Calculated properties

Q: What does r²SCAN give for TiSb12O20 [I23]?
A: The mass density is 6.09 g/cm3, the energy above the convex hull of competing phases is 83 meV/atom and the atomisation energy per atom is 4.29 eV per atom.

Q: What does r²SCAN give for the (001) surface of LiSrAs [Pnma]?
A: The surface energy γ is 0.74 J m⁻².

Q: What does AMSET (on r²SCAN's bands) give for monoclinic La5 N1 O2 S4 [C2/m, no. 12]?
A: The electron mobility in the cell is 5.1 cm2/V·s and the hole mobility in the cell is 3.9 cm2/V·s.

Task: estimate the r²SCAN+rVV10 result for tetragonal Bi16 O25 [I-42m, no. 121].
Answer: computed energy gap 0.25 eV